Simulation summary

According to r2SCAN+rVV10, monoclinic C8H32B6CrO2 (space group P21/c) (external pressure of 4.5 GPa) (remark: not the ground state; doubtful: the run may have ended in a false, metastable or unconverged electronic or spin state) has a total magnetic moment per atom of 0.04 μB per atom.

According to HSE06 hybrid DFT, cubic NpAl2 (space group Fd-3m) has a calculated band gap of 0.00 eV. In the lab, NpAl2 (Fd-3m) shows a band gap of 0 eV (MgCu2 type, metallic, no gap).

According to DFT (PBEsol), Cd2SnSiAs4 (space group Aem2) has an energy per atom referenced to the I-4 atomic arrangement of 19.96 meV per atom.

At the rigid-ion Morse (force field) level, hexagonal ZnTiO3 ([0001] axis strained by +1%, remaining dimensions unchanged) shows an E_strain of 0.879 meV per atom and an applied uniaxial stress (σ > 0 for tension) of 2.661 GPa.